Task: estimate the anisotropic Eliashberg theory in r2SCAN result for ZnNb2Zr3 (space group P4mm) (spin-orbit: if heavy).
Answer: r2SCAN superconducting critical temperature from the anisotropic Eliashberg equations with any spin–orbit coupling (SOC) correction applied 7.0 K

Task: estimate the anisotropic Eliashberg theory in r2SCAN result for Zr4BN3 (space group Pm-3m).
Answer: r2SCAN superconducting critical temperature from the anisotropic Eliashberg equations with any spin–orbit coupling (SOC) correction applied 6.0 K

Q: What does anisotropic Eliashberg theory in r2SCAN give for rhombohedral nickel carbide?
A: The r2SCAN superconducting critical temperature from the anisotropic Eliashberg equations with any spin–orbit coupling (SOC) correction applied is 0.2 K.

Q: What does anisotropic Eliashberg theory in r2SCAN give for Sc4Se3S (space group R-3m) (spin-orbit: if heavy)?
A: The r2SCAN superconducting critical temperature from the anisotropic Eliashberg equations with any spin–orbit coupling (SOC) correction applied is 3.3 K.